Simulation summary

## isolated neutral Mg–P atom pair, lowest state identified, atoms colliding head-on, vs. initial relative kinetic energy
scalar-relativistic Hartree-Fock results
remark: not checked against measurements
r_min at 1000 eV: 0.3775 Å
r_min at 3000 eV: 0.2312 Å

## isolated neutral H–Al atom pair, lowest state identified, atoms colliding head-on, vs. initial relative kinetic energy
scalar-relativistic ωB97M-V results
remark: not checked against measurements
r_min at 1000 eV: 0.1048 Å

## isolated neutral N–La atom pair, lowest state identified, atoms colliding head-on, vs. initial relative kinetic energy
scalar-relativistic PBE0 results
remark: not checked against measurements
r_min at 1 eV: 1.364 Å
r_min at 3 eV: 1.329 Å
r_min at 10 eV: 1.241 Å
r_min at 30 eV: 1.104 Å
r_min at 100 eV: 0.901 Å
r_min at 300 eV: 0.676 Å

## isolated neutral Mn–Y atom pair, lowest state identified, atoms colliding head-on, vs. initial relative kinetic energy
scalar-relativistic r²SCAN results
remark: not checked against measurements
r_min at 1000 eV: 0.582 Å
r_min at 3000 eV: 0.4026 Å

## isolated neutral Ti–In atom pair, lowest state identified, atoms colliding head-on, vs. initial relative kinetic energy
scalar-relativistic MP2 results
remark: not checked against measurements
r_min at 1 eV: 2.157 Å
r_min at 3 eV: 1.970 Å
r_min at 10 eV: 1.701 Å
r_min at 30 eV: 1.407 Å
r_min at 100 eV: 1.099 Å
r_min at 300 eV: 0.836 Å

## isolated neutral Ca–W atom pair, lowest state identified, atoms colliding head-on, vs. initial relative kinetic energy
scalar-relativistic ωB97M-V results
remark: not checked against measurements; lacks spin-orbit coupling, which matters here
r_min at 1 eV: 2.190 Å
r_min at 3 eV: 1.888 Å
r_min at 10 eV: 1.596 Å
r_min at 30 eV: 1.356 Å
r_min at 100 eV: 1.077 Å

## isolated neutral V–Os atom pair, lowest state identified, atoms colliding head-on, vs. initial relative kinetic energy
scalar-relativistic MP2 results
remark: not checked against measurements; lacks spin-orbit coupling, which matters here
r_min at 100 eV: 1.035 Å

## isolated neutral Ga–Sn atom pair, lowest state identified, atoms colliding head-on, vs. initial relative kinetic energy
scalar-relativistic PBE0 results
remark: not checked against measurements
r_min at 1000 eV: 0.638 Å
r_min at 3000 eV: 0.4589 Å